Calculated properties

Task: estimate the r²SCAN result for an O atom (neighbours Zn at 1.92 Å (which has 3 O), Ga at 1.92 Å (4 O), Zn at 1.99 Å (4 O); 2.44 Å from the defect) at an O vacancy holding one H (charge +1; as H on metal; the missing O was bonded to 2 Ga and 1 Zn; nearest metals Ga at 1.8 Å, Ga at 2.1 Å, Zn at 2.7 Å, In at 3.6 Å and In at 3.9 Å) in underdense amorphous InGaZnO$_{4}$ of density 5.24 g/cm³ (remark: such values missed their lab check; a learned potential made the glass).
Answer: quadrupole coupling C_Q of ¹⁷O 3.66 MHz and field-gradient asymmetry η 0.24